DFT results

amorphous In-Ga-O with In:Ga = 1:1, O atom (bonded to 3 In and 1 Ga; 3.25 Å from the defect) at an O vacancy holding one H (charge +1; as H on metal; the missing O was bonded to 2 In and 2 Ga; nearest metals Ga at 2.1 Å, In at 2.2 Å, Ga at 2.4 Å, In at 2.9 Å and In at 3.4 Å)
functional: r2SCAN
remark: such values missed their lab check; a learned potential made the glass; the structure isn't a minimum in HSE06
quadrupole coupling C_Q of ¹⁷O: 2.72 MHz
field-gradient asymmetry η: 0.50

a-InGaZnO4 (low density, 4.75 g/cc), O atom (bonded to 1 In, 1 Ga and 1 Zn; 2.84 Å from the defect) at an O vacancy (charge +2; the missing O was bonded to 2 Ga and 2 Zn; nearest metals Ga at 1.7 Å, Zn at 2.1 Å, Ga at 2.5 Å, Zn at 2.7 Å and Ga at 3.1 Å)
functional: r2SCAN
remark: such values missed their lab check; a learned potential made the glass; includes a lasting rearrangement of the glass
quadrupole coupling C_Q of ¹⁷O: 3.98 MHz
field-gradient asymmetry η: 0.78

amorphous 2:3:1 indium-gallium-zinc oxide, O atom (bonded to 1 In, 1 Ga and 1 Zn at 1.87 to 2.14 Å), pristine, quenched model 7
functional: r2SCAN
remark: such values missed their lab check; a learned potential made the glass
quadrupole coupling C_Q of ¹⁷O: -4.42 MHz
field-gradient asymmetry η: 0.73

amorphous 2:1:2 indium-gallium-zinc oxide, O atom (bonded to 1 In, 1 Ga and 1 Zn; 3.58 Å from the defect) at interstitial H (charge -1; as a hydroxyl; nearest metals In at 2.6 Å, In at 2.7 Å, Ga at 2.7 Å, In at 2.8 Å and In at 3.0 Å)
functional: r2SCAN
remark: such values missed their lab check; a learned potential made the glass; it may ionize in a larger cell; metals trap two of the electrons, and in HSE06 such forms are almost never as stable as charge +1; includes a lasting rearrangement of the glass
quadrupole coupling C_Q of ¹⁷O: 6.03 MHz
field-gradient asymmetry η: 0.66

amorphous Ga-Zn-O with Ga:Zn = 1:2, O atom (bonded to 1 Ga and 2 Zn; 3.85 Å from the defect) at an O vacancy (charge +2; the missing O was bonded to 3 Zn; nearest metals Zn at 2.1 Å, Zn at 2.7 Å, Zn at 2.7 Å, Ga at 3.2 Å and Zn at 3.3 Å)
functional: HSE06 on r²SCAN geometries
remark: such values missed their lab check; a learned potential made the glass; includes a lasting rearrangement of the glass
quadrupole coupling C_Q of ¹⁷O: 3.61 MHz

amorphous 4:1:1 indium-gallium-zinc oxide, O atom (bonded to 3 In; to 3 In and 1 Zn without the defect; 2.77 Å from the defect) at two interstitial H from a split H2 (charge 0; as one H on metal and a hydroxyl; the metals nearest to either H are In at 1.8 Å, In at 2.6 Å, In at 2.6 Å, In at 2.6 Å and In at 2.7 Å)
functional: r2SCAN
remark: such values missed their lab check; a learned potential made the glass
quadrupole coupling C_Q of ¹⁷O: 4.95 MHz
field-gradient asymmetry η: 0.41

amorphous 5:1:6 indium-gallium-zinc oxide, O atom (bonded to 1 In, 1 Ga and 1 Zn at 1.83 to 2.09 Å), pristine, quenched model 5
functional: HSE06 on r²SCAN geometries
remark: such values missed their lab check; a learned potential made the glass
quadrupole coupling C_Q of ¹⁷O: 4.94 MHz

amorphous Ga-Zn-O with Ga:Zn = 5:1, O atom (bonded to 4 Ga; to 3 Ga without the defect; 3.85 Å from the defect) at an O vacancy (charge +2; the missing O was bonded to 2 Ga and 1 Zn; nearest metals Ga at 1.6 Å, Ga at 2.4 Å, Zn at 2.8 Å, Ga at 3.4 Å and Ga at 3.6 Å)
functional: LAK on r²SCAN geometries
remark: such values missed their lab check; a learned potential made the glass
quadrupole coupling C_Q of ¹⁷O: 2.03 MHz

amorphous In-Ga oxide (In:Ga = 1:2), O atom (bonded to 2 In and 1 Ga; 1.59 Å from the defect) at interstitial H (charge +1; as a hydroxyl; nearest metals In at 2.5 Å, In at 2.5 Å, In at 2.7 Å, Ga at 2.7 Å and Ga at 2.7 Å)
functional: r2SCAN
remark: such values missed their lab check; a learned potential made the glass
quadrupole coupling C_Q of ¹⁷O: 3.96 MHz
field-gradient asymmetry η: 0.54

amorphous 4:2:3 indium-gallium-zinc oxide, O atom (bonded to 3 In; 3.26 Å from the defect) at interstitial H (charge +1; as a hydroxyl; nearest metals In at 2.6 Å, In at 2.7 Å, In at 2.8 Å, In at 2.9 Å and Ga at 3.1 Å)
functional: HSE06 on r²SCAN geometries
remark: such values missed their lab check; a learned potential made the glass
quadrupole coupling C_Q of ¹⁷O: 6.00 MHz

amorphous In-Ga-Zn oxide (In:Ga:Zn = 1:4:1), O atom (bonded to 3 Ga at 1.83 to 2.02 Å), defect-free, quenched sample 8
functional: r2SCAN
remark: such values missed their lab check; a learned potential made the glass
quadrupole coupling C_Q of ¹⁷O: 4.95 MHz
field-gradient asymmetry η: 0.28

amorphous In-Zn oxide (In:Zn = 1:2), O atom (bonded to 1 In and 3 Zn; 3.19 Å from the defect) at an O vacancy holding one H (charge -1; as H on metal; the missing O was bonded to 2 In and 2 Zn; nearest metals Zn at 1.9 Å, In at 2.1 Å, In at 2.3 Å, Zn at 2.7 Å and Zn at 3.2 Å)
functional: LAK on r²SCAN geometries
remark: such values missed their lab check; a learned potential made the glass; it may ionize in a larger cell; metals trap two of the electrons, and in HSE06 such forms are almost never as stable as charge +1
quadrupole coupling C_Q of ¹⁷O: 1.81 MHz